With r²SCAN, we obtain for an O atom (bonded to 1 In, 1 Ga and 1 Zn; 3.45 Å from the defect) at an O vacancy holding one H (charge +1; as H on metal; the missing O was bonded to 2 In and 1 Ga; nearest metals In at 2.1 Å, In at 2.2 Å, Ga at 2.9 Å, Zn at 3.8 Å and Zn at 4.1 Å) in amorphous InGaZnO4 of low density (5.53 g/cm³) (remark: such values missed their lab check; a learned potential made the glass) a quadrupole coupling C_Q of ¹⁷O of 5.47 MHz and a field-gradient asymmetry η of 0.40.